Computed values

Compound	Symmetry	System	Functional	Remark	Result
I adatom on Si-terminated tetragonal MoSi2(112)	-	-	optB88-vdW//rev-vdW-DF2	the same calculation in rev-vdW-DF2 missed its lab check on binding energies	harmonic free energy of adsorption at 10 Pa (200 °C) -1.74 eV; harmonic free energy of adsorption at 10 Pa (300 °C) -1.54 eV; harmonic free energy of adsorption at 10 Pa (400 °C) -1.33 eV
a-InGaZnO (In:Ga:Zn = 1:1:2)	-	O atom (bonded to 2 In and 1 Ga; 3.02 Å from the defect) at interstitial H (charge -1; as a hydroxyl; nearest metals Zn at 2.5 Å, Zn at 2.6 Å, Ga at 2.9 Å, In at 3.4 Å and Ga at 3.5 Å)	HSE06 on r²SCAN geometries	such values missed their lab check; a learned potential made the glass; metals trap two of the electrons, and in HSE06 such forms are almost never as stable as charge +1	quadrupole coupling C_Q of ¹⁷O 6.07 MHz
α-quartz SiO2	P3221	S on O's site, charge +2, atom: O with 1 S at 1.78 Å and 2 Si at 1.80 to 1.86 Å, 1.8 Å from the defect	r²SCAN ΔSCF	such values missed their lab check; metastable, as the same atoms form a lower defect	initial-state part of the O 1s shift (relative to the perfect crystal) 5.27 eV
gaseous Sb(OEt)2	-	name: diethoxoantimony	ωB97M-V//ωB97X-D3(BJ)	not checked against measurements	vertical ionization energy 7.42 eV; adiabatic ionization energy 6.83 eV; vertical electron affinity 0.89 eV; adiabatic electron affinity 1.26 eV; anion vertical detachment energy 1.40 eV
initially bare Al(110), after adsorbing 17.8 Cl per nm²	-	removal of one surface atom as AlCl3(g), 0.90 nm² cell	RPBE//r²SCAN+rVV10	not checked against measurements; a rebuilt layer, which a real surface needn't reach; an upper bound	removal energy (at the easiest site found, with any ligands taken from the surface) -0.95 eV
H-terminated Si(110) (one H per top Si atom) with 3.2 HF per nm² adsorbed	-	removal of one surface atom as SiF2(g), 1.25 nm² surface cell	r²SCAN+rVV10	not checked against measurements; a rebuilt layer, which a real surface needn't reach; an upper bound	removal energy (at the easiest site found, with any ligands taken from the surface) 2.22 eV
H–O bond scission of OH* to H* + O* over the Si termination of TaSi2(10-12)	-	-	optB88-vdW//rev-vdW-DF2	the same calculation in rev-vdW-DF2 missed its lab check	activation barrier from the adsorbed reactant 0.80 eV
gas-phase protolysis Rh(cod)Cp + HI → Rh(cod)I + CpH	-	cod: 1,5-cyclooctadiene	transition-state theory with Eckart tunneling on ωB97M-V//ωB97X-D3(BJ)	this method missed its lab check on rates	log10 of the rate constant in cm³ molecule⁻¹ s⁻¹ (100 °C, high-pressure limit) -22.0; log10 of the rate constant in cm³ molecule⁻¹ s⁻¹ (200 °C, high-pressure limit) -20.3; log10 of the rate constant in cm³ molecule⁻¹ s⁻¹ (300 °C, high-pressure limit) -19.1; log10 of the rate constant in cm³ molecule⁻¹ s⁻¹ (400 °C, high-pressure limit) -18.3
Sr-Sn co-doped wurtzite GaN with 12.5% Sr and 12.5% Sn on the cation sites	-	unstressed single-domain crystal, disorder represented by a single Ga36Sr6Sn6N48 quasirandom cell	r²SCAN+rVV10	not checked against measurements; the gap is narrow, which makes responses unsure	elastic constant C11 261 GPa; elastic constant C12 118 GPa; elastic constant C13 96 GPa; elastic constant C33 278 GPa; elastic constant C44 68 GPa
polar orthorhombic (space group No. 29, Pca2_1) HfO2 containing W on 6.25% of cation sites and compensating cation-site vacancies on 3.12% of cation sites	-	fully relaxed at zero stress, one Hf29W2O64 special quasirandom structure, uniform switching path that exchanges the polar and spacer layers	r²SCAN+rVV10	-	volume per cation site (at the transition state) 35.02 Å³; calculated band gap (at the transition state) 3.07 eV
BaSi	Cmcm, No. 63	r²SCAN geometry, c < a < b setting	LAK	-	ballistic conductance per area (across the (001) plane) 0.109 ×10¹⁵ S/m²; ballistic conductance per area (across the (100) plane) 0.0571 ×10¹⁵ S/m²; ballistic conductance per area (across the (010) plane) 0.0473 ×10¹⁵ S/m²; ballistic conductance per area (across the (110) plane) 0.0606 ×10¹⁵ S/m²; ballistic conductance per area (across the (101) plane) 0.0931 ×10¹⁵ S/m²; ballistic conductance per area (across the (011) plane) 0.105 ×10¹⁵ S/m²
third transition state in the aqueous cleavage of the Sn-O bond of Sn(CH3)(OH)2-OSn(OH)2CH3 (a cluster model of a tin-oxo resist) by H2O2 (keeping its O-O bond)	-	3 further explicit waters, etchant at 1 mol/L, a path on which the metal first binds the new group; at this point: Sn-O breaks	B3LYP-D4/C-PCM	-	Sn-O distance (bond to the leaving group) 3.247 Å; magnitude of the imaginary frequency 59 cm-1